First-principles data

## beta-Ga2O3 in #12, zinc–silicon defect pair (Zn_Ga–Si_Ga), charge +1, spin 1/2, on the Ga site with 4 O at a mean 1.84 Å and the Ga site with 4 O at a mean 1.84 Å, about C1 symmetry, nucleus: Ga with 4 O at 1.82 to 1.87 Å, 3.25 Å from the atom with the most spin
r²SCAN on HSE06 geometries results
remark: the isotropic part lacks core polarization; in a test radical the isotropic part was over 25% off the all-electron value
gallium-69 contact hyperfine constant: -31.1 MHz
axial hyperfine coupling constant b of ⁶⁹Ga (with A∥ = a + 2b): 0.71 MHz